Relaxed structures from a DFT study of the reaction O-SiH(NMe2)2* + H2O → O-SiH(NMe2)(OH)* + HNMe2 (co-reactant's ligand exchange; following O-H* + SiH(NMe2)3 → O-SiH(NMe2)2* + HNMe2; the grafted Si is bonded to one O of the surface) on amorphous InGaZnO4 with 6.9 OH per nm²

They can include metastable forms, forms that only their symmetry keeps from distorting, and reference structures, such as a clean host or a free molecule. Many lattices were held, and may come from another functional. Learned potentials proposed many of the starting structures, and made any amorphous part.

A slab (4 C, 12 Ga, 28 H, 12 In, 2 N, 56 O, 1 Si and 12 Zn atoms), relaxed in r2SCAN+rVV10 with the first 49 atoms held:
127
Lattice="10.829 0 0 0.3179 10.7511 0 0 0 30" pbc="T T F"
H 6.159 1.301 6.038
H 9.985 6.903 6
O 6.706 1.677 6.732
H 1.832 8.44 6.737
O 10.09 6.826 6.95
O 8.868 9.608 7.05
H 6.772 5.285 7.134
O 2.513 8.651 7.381
H 3.297 10.146 7.561
Zn 3.717 7.121 7.902
Zn 6.086 3.032 8.03
O 6.423 4.947 7.963
O 2.601 5.678 8.016
In 7.698 0.346 8.124
Zn 0.766 6.134 8.088
Ga 9.493 8.29 8.071
O 3.888 10.652 8.162
O 5.386 7.717 8.442
O 4.489 2.702 9.114
O 0.259 7.92 9.051
O 1.716 3.176 9.243
Zn 1.709 9.127 9.236
Ga 4.83 9.322 9.173
O 7.258 2.042 9.269
In 2.622 1.39 9.402
H 9.552 5.044 9.396
O 10.501 5.272 9.447
O 8.415 7.617 9.45
O 6.345 10.305 9.376
In 3.377 4.463 9.578
In 6.727 6.307 9.645
O 9.246 10.39 9.787
O 0.994 0.127 9.881
O 3.435 8.628 10.243
In 5.629 1.426 10.6
O 8.09 4.944 10.619
O 4.987 5.459 10.582
Ga 10.218 0.599 10.681
O 9.913 2.411 10.734
Zn 8.079 2.971 10.749
In 10.23 7.105 10.838
In 7.68 9.351 10.783
In 0.573 3.853 10.89
O 3.678 0.929 11.12
O 2.184 5.177 11.183
Zn 4.381 7.154 11.381
O 6.286 7.765 11.385
O 6.467 2.804 11.964
Zn 2.419 8.978 11.968
O 0.56 8.513 11.883
O 6.599 0.075 11.974
O 1.524 2.361 12.153
O 10.388 5.519 12.214
Zn 5.678 4.576 12.283
O 9.971 0.371 12.546
Ga 8.672 4.925 12.486
O 8.769 8.317 12.491
Ga 2.897 1.195 12.868
O 3.329 7.33 12.918
Ga 7.105 7.531 13.061
Ga 10.289 9.361 13.1
O 7.167 5.708 13.226
In 2.302 5.431 13.271
O 3.03 10.108 13.335
O 8.888 3.303 13.365
In 10.765 2.241 13.541
In 6.655 1.309 13.573
O 4.23 4.56 13.603
O 4.498 1.575 13.831
Zn 4.139 8.633 14.156
O 6.054 8.408 14.266
O 1.669 1.37 14.523
O 1.004 4.087 14.554
Ga 4.716 3.18 14.69
O 1.336 6.646 14.785
O 6.586 2.979 14.946
O 10.829 9.631 14.858
O 7.504 0.022 15.018
Zn 1.943 10.3 15.184
Ga 8.386 3.405 15.275
H 1.885 7.31 15.256
O 9.78 2.15 15.553
O 9.144 5.078 15.593
Ga 6.965 9.262 15.648
Zn 9.276 0.329 15.714
Ga 0.262 5.402 15.747
H 6.036 5.534 15.702
O 2.963 8.699 15.757
H 4.326 5.917 15.894
O 8.319 8.082 16.042
In 1.632 2.578 16.196
O 3.744 3.067 16.272
C 5.287 5.886 16.421
Zn 10.36 8.526 16.377
H 3.519 8.864 16.533
H 5.537 6.911 16.725
Ga 8.683 6.448 16.784
H 4.154 3.706 16.918
O 5.663 9.588 16.892
H 5.464 10.53 16.928
O 10.515 6.762 17.02
O 1.477 0.637 17.103
O 0.972 4.298 17.159
H 7.315 1.187 17.274
H 5.84 2.147 17.261
O 10.123 10.208 17.422
H 0.608 0.371 17.463
N 7.608 3.258 17.616
N 5.194 4.988 17.588
C 6.805 2.026 17.754
H 9.406 2.215 18.002
H 3.218 5.576 18.019
H 0.959 4.467 18.105
H 9.484 10.137 18.137
O 7.712 5.928 18.215
H 9.497 3.959 18.276
Si 6.749 4.653 18.321
C 8.863 3.081 18.389
H 2.198 1.474 18.505
C 4.189 5.528 18.525
H 6.649 1.772 18.814
O 2.433 2.337 18.918
H 4.446 6.542 18.861
H 3.388 2.3 19.035
H 4.088 4.882 19.398
H 8.659 2.923 19.459
H 6.459 4.278 19.728

A slab (4 C, 12 Ga, 28 H, 12 In, 2 N, 56 O, 1 Si and 12 Zn atoms), relaxed in r2SCAN+rVV10 with the first 49 atoms held:
127
Lattice="10.829 0 0 0.3179 10.7511 0 0 0 30" pbc="T T F"
H 6.159 1.301 6.038
H 9.985 6.903 6
O 6.706 1.677 6.732
H 1.832 8.44 6.737
O 10.09 6.826 6.95
O 8.868 9.608 7.05
H 6.772 5.285 7.134
O 2.513 8.651 7.381
H 3.297 10.146 7.561
Zn 3.717 7.121 7.902
Zn 6.086 3.032 8.03
O 6.423 4.947 7.963
O 2.601 5.678 8.016
In 7.698 0.346 8.124
Zn 0.766 6.134 8.088
Ga 9.493 8.29 8.071
O 3.888 10.652 8.162
O 5.386 7.717 8.442
O 4.489 2.702 9.114
O 0.259 7.92 9.051
O 1.716 3.176 9.243
Zn 1.709 9.127 9.236
Ga 4.83 9.322 9.173
O 7.258 2.042 9.269
In 2.622 1.39 9.402
H 9.552 5.044 9.396
O 10.501 5.272 9.447
O 8.415 7.617 9.45
O 6.345 10.305 9.376
In 3.377 4.463 9.578
In 6.727 6.307 9.645
O 9.246 10.39 9.787
O 0.994 0.127 9.881
O 3.435 8.628 10.243
In 5.629 1.426 10.6
O 8.09 4.944 10.619
O 4.987 5.459 10.582
Ga 10.218 0.599 10.681
O 9.913 2.411 10.734
Zn 8.079 2.971 10.749
In 10.23 7.105 10.838
In 7.68 9.351 10.783
In 0.573 3.853 10.89
O 3.678 0.929 11.12
O 2.184 5.177 11.183
Zn 4.381 7.154 11.381
O 6.286 7.765 11.385
O 6.467 2.804 11.964
Zn 2.419 8.978 11.968
O 0.561 8.509 11.888
O 6.599 0.077 11.974
O 1.523 2.362 12.141
O 10.387 5.515 12.215
Zn 5.676 4.575 12.288
O 9.963 0.362 12.539
Ga 8.671 4.926 12.486
O 8.77 8.317 12.481
Ga 2.898 1.191 12.868
O 3.335 7.325 12.921
Ga 7.11 7.536 13.066
Ga 10.289 9.354 13.111
O 7.167 5.711 13.232
In 2.316 5.425 13.266
O 3.037 10.102 13.335
O 8.883 3.293 13.357
In 10.749 2.212 13.511
In 6.655 1.315 13.571
O 4.234 4.548 13.612
O 4.498 1.574 13.841
Zn 4.136 8.643 14.149
O 6.048 8.453 14.246
O 1.663 1.359 14.483
O 1.018 4.08 14.554
Ga 4.711 3.173 14.713
O 1.354 6.638 14.782
O 10.844 9.634 14.856
O 7.536 0.054 15.013
O 6.586 2.982 14.957
H 1.895 7.318 15.239
Zn 1.928 10.313 15.204
Ga 8.393 3.393 15.263
O 9.797 2.151 15.556
O 9.181 5.049 15.577
Ga 7.041 9.261 15.59
Ga 0.293 5.396 15.749
H 5.977 5.571 15.682
Zn 9.298 0.329 15.793
O 8.375 8.021 15.807
O 2.959 8.704 15.754
H 4.261 5.917 15.899
In 1.584 2.576 16.143
O 3.709 3.071 16.285
C 5.232 5.916 16.409
Zn 10.393 8.525 16.383
H 3.44 8.799 16.586
Ga 8.691 6.456 16.69
H 5.465 6.951 16.693
H 4.114 3.709 16.931
O 10.516 6.746 17.011
O 5.902 9.506 17.021
H 5.561 10.408 17.047
O 1.483 0.682 17.061
O 1.081 4.336 17.191
H 5.885 2.18 17.292
H 7.388 1.255 17.377
O 10.052 10.14 17.453
H 0.695 0.434 17.571
N 7.622 3.346 17.636
N 5.179 5.032 17.588
C 6.841 2.1 17.808
H 9.463 2.373 18.004
H 3.194 5.576 18.045
H 0.722 4.454 18.074
O 7.681 6.048 18.141
H 9.325 9.899 18.065
H 9.467 4.122 18.317
Si 6.745 4.746 18.308
C 8.881 3.206 18.406
H 7.077 9.235 18.355
C 4.173 5.551 18.536
H 6.67 1.882 18.872
H 4.413 6.57 18.873
O 7.874 9.072 18.908
H 7.885 8.111 19.019
H 4.104 4.901 19.411
H 8.684 3.017 19.471
H 6.499 4.434 19.736

A slab (4 C, 12 Ga, 26 H, 12 In, 2 N, 55 O, 1 Si and 12 Zn atoms), relaxed in r2SCAN+rVV10 with the first 49 atoms held:
124
Lattice="10.829 0 0 0.3179 10.7511 0 0 0 30" pbc="T T F"
H 6.159 1.301 6.038
H 9.985 6.903 6
O 6.706 1.677 6.732
H 1.832 8.44 6.737
O 10.09 6.826 6.95
O 8.868 9.608 7.05
H 6.772 5.285 7.134
O 2.513 8.651 7.381
H 3.297 10.146 7.561
Zn 3.717 7.121 7.902
Zn 6.086 3.032 8.03
O 6.423 4.947 7.963
O 2.601 5.678 8.016
In 7.698 0.346 8.124
Zn 0.766 6.134 8.088
Ga 9.493 8.29 8.071
O 3.888 10.652 8.162
O 5.386 7.717 8.442
O 4.489 2.702 9.114
O 0.259 7.92 9.051
O 1.716 3.176 9.243
Zn 1.709 9.127 9.236
Ga 4.83 9.322 9.173
O 7.258 2.042 9.269
In 2.622 1.39 9.402
H 9.552 5.044 9.396
O 10.501 5.272 9.447
O 8.415 7.617 9.45
O 6.345 10.305 9.376
In 3.377 4.463 9.578
In 6.727 6.307 9.645
O 9.246 10.39 9.787
O 0.994 0.127 9.881
O 3.435 8.628 10.243
In 5.629 1.426 10.6
O 8.09 4.944 10.619
O 4.987 5.459 10.582
Ga 10.218 0.599 10.681
O 9.913 2.411 10.734
Zn 8.079 2.971 10.749
In 10.23 7.105 10.838
In 7.68 9.351 10.783
In 0.573 3.853 10.89
O 3.678 0.929 11.12
O 2.184 5.177 11.183
Zn 4.381 7.154 11.381
O 6.286 7.765 11.385
O 6.467 2.804 11.964
Zn 2.419 8.978 11.968
O 0.561 8.51 11.886
O 6.597 0.075 11.975
O 1.522 2.363 12.14
O 10.389 5.518 12.215
Zn 5.677 4.575 12.287
O 9.962 0.362 12.542
Ga 8.671 4.929 12.482
O 8.769 8.314 12.489
Ga 2.892 1.189 12.866
O 3.333 7.329 12.919
Ga 7.104 7.533 13.063
Ga 10.29 9.353 13.107
O 7.168 5.709 13.229
In 2.311 5.435 13.269
O 3.039 10.102 13.333
O 8.886 3.303 13.359
In 10.748 2.222 13.511
In 6.639 1.302 13.58
O 4.232 4.559 13.61
O 4.489 1.582 13.836
Zn 4.138 8.639 14.159
O 6.055 8.418 14.264
O 1.651 1.355 14.481
O 1.011 4.086 14.555
Ga 4.709 3.181 14.706
O 1.341 6.646 14.784
O 6.583 2.981 14.946
O 10.83 9.628 14.863
O 7.51 0.026 15.027
Zn 1.942 10.311 15.212
Ga 8.387 3.4 15.264
H 1.889 7.313 15.253
O 9.789 2.152 15.547
O 9.16 5.064 15.597
Ga 6.973 9.26 15.649
Zn 9.289 0.328 15.731
H 6.019 5.557 15.707
Ga 0.277 5.402 15.751
O 2.962 8.706 15.761
H 4.309 5.932 15.914
O 8.329 8.069 16.01
In 1.597 2.584 16.136
O 3.711 3.083 16.279
C 5.274 5.901 16.434
Zn 10.359 8.524 16.384
H 3.52 8.86 16.538
H 5.522 6.925 16.745
Ga 8.681 6.442 16.768
H 4.131 3.716 16.925
O 5.682 9.535 16.915
O 10.514 6.752 17.023
H 5.49 10.471 17.034
O 1.513 0.698 17.067
O 1.061 4.334 17.186
H 7.307 1.19 17.261
H 5.831 2.152 17.27
O 10.107 10.196 17.438
H 0.708 0.452 17.55
N 7.605 3.259 17.617
N 5.191 4.992 17.593
C 6.8 2.026 17.752
H 9.422 2.238 17.979
H 3.215 5.57 18.046
H 0.731 4.469 18.078
H 9.435 10.108 18.121
O 7.714 5.929 18.202
H 9.467 3.98 18.31
Si 6.747 4.657 18.32
C 8.857 3.079 18.389
C 4.19 5.516 18.544
H 6.649 1.767 18.811
H 4.449 6.524 18.897
H 4.101 4.852 19.406
H 8.652 2.887 19.452
H 6.473 4.295 19.732

A slab (2 C, 12 Ga, 21 H, 12 In, 1 N, 56 O, 1 Si and 12 Zn atoms), relaxed in r2SCAN+rVV10 with the first 49 atoms held:
117
Lattice="10.829 0 0 0.3179 10.7511 0 0 0 30" pbc="T T F"
H 6.159 1.301 6.038
H 9.985 6.903 6
O 6.706 1.677 6.732
H 1.832 8.44 6.737
O 10.09 6.826 6.95
O 8.868 9.608 7.05
H 6.772 5.285 7.134
O 2.513 8.651 7.381
H 3.297 10.146 7.561
Zn 3.717 7.121 7.902
Zn 6.086 3.032 8.03
O 6.423 4.947 7.963
O 2.601 5.678 8.016
In 7.698 0.346 8.124
Zn 0.766 6.134 8.088
Ga 9.493 8.29 8.071
O 3.888 10.652 8.162
O 5.386 7.717 8.442
O 4.489 2.702 9.114
O 0.259 7.92 9.051
O 1.716 3.176 9.243
Zn 1.709 9.127 9.236
Ga 4.83 9.322 9.173
O 7.258 2.042 9.269
In 2.622 1.39 9.402
H 9.552 5.044 9.396
O 10.501 5.272 9.447
O 8.415 7.617 9.45
O 6.345 10.305 9.376
In 3.377 4.463 9.578
In 6.727 6.307 9.645
O 9.246 10.39 9.787
O 0.994 0.127 9.881
O 3.435 8.628 10.243
In 5.629 1.426 10.6
O 8.09 4.944 10.619
O 4.987 5.459 10.582
Ga 10.218 0.599 10.681
O 9.913 2.411 10.734
Zn 8.079 2.971 10.749
In 10.23 7.105 10.838
In 7.68 9.351 10.783
In 0.573 3.853 10.89
O 3.678 0.929 11.12
O 2.184 5.177 11.183
Zn 4.381 7.154 11.381
O 6.286 7.765 11.385
O 6.467 2.804 11.964
Zn 2.419 8.978 11.968
O 0.556 8.512 11.891
O 6.587 0.07 11.977
O 1.53 2.358 12.13
O 10.404 5.54 12.219
Zn 5.672 4.571 12.28
Ga 8.677 4.98 12.445
O 9.962 0.353 12.538
O 8.757 8.314 12.494
Ga 2.891 1.185 12.867
O 3.315 7.327 12.912
Ga 7.089 7.54 13.075
Ga 10.283 9.347 13.117
O 8.909 3.312 13.231
O 7.17 5.709 13.228
In 2.295 5.444 13.279
O 3.034 10.105 13.331
In 10.767 2.186 13.495
In 6.579 1.257 13.606
O 4.24 4.582 13.613
O 4.475 1.616 13.854
Zn 4.098 8.631 14.176
O 6.017 8.421 14.255
O 1.664 1.353 14.484
O 0.991 4.081 14.549
Ga 4.691 3.216 14.726
O 1.339 6.617 14.836
O 10.783 9.616 14.88
O 6.597 2.959 15.03
O 7.439 0.017 15.076
Ga 8.43 3.406 15.051
Zn 1.89 10.311 15.231
H 1.861 7.311 15.297
O 9.731 2.129 15.465
O 9.114 5.024 15.576
Ga 6.917 9.229 15.676
Zn 9.214 0.332 15.787
Ga 0.236 5.377 15.77
H 5.717 5.69 15.807
O 2.913 8.706 15.763
H 4.018 6.114 16.036
O 8.259 8.01 15.995
In 1.626 2.591 16.137
O 3.709 3.16 16.299
Zn 10.265 8.485 16.379
C 4.987 6.046 16.545
H 3.481 8.877 16.53
H 6.608 2.989 16.79
Ga 8.58 6.37 16.773
H 5.28 7.055 16.866
O 5.575 9.493 16.884
O 1.471 0.699 17.045
H 4.074 3.857 16.953
O 10.414 6.708 17.019
O 0.945 4.269 17.211
H 5.553 10.395 17.222
O 10.059 10.157 17.436
H 0.676 0.473 17.553
O 6.976 3.266 17.655
N 4.888 5.123 17.688
H 0.439 4.274 18.03
O 7.52 5.85 18.123
H 2.933 5.727 18.194
H 9.422 10.116 18.156
Si 6.462 4.657 18.347
C 3.919 5.649 18.664
H 4.208 6.644 19.031
H 3.84 4.972 19.517
H 6.282 4.408 19.789
